{"compound": "α-cristobalite SiO2(101) surface with 4.9 single silanol groups/nm²", "system": "reaction O-SiHCl2* + H2O → O-SiCl2(OH)* + H2 (co-reactant's ligand exchange; following O-H* + SiHCl3 → O-SiHCl2* + HCl; the grafted Si is bonded to one O of the surface), calculated in a cell of 1.63 square nanometers", "method": "transition-state theory on rev-vdW-DF2//r2SCAN+rVV10", "remark": "r2SCAN+rVV10 missed its lab check on barriers", "log10 of the rate constant of crossing the barrier in s⁻¹ (from the adsorbed state, 300 °C)": 1.0, "log10 of the rate constant of crossing the barrier in s⁻¹ (from the adsorbed state, 400 °C)": 2.4}